Q: What does HSE give for FeCo2Ga [Fm-3m] (remark: doubtful: the cells may be in different spin or electronic states, so their differences needn't come from the stated change)?
A: The incompressibility is 99 GPa.